DFT-HSE06 gives trigonal Ag₂InAlO₄ (No. 164) a volume of 12.9 Å3/atom.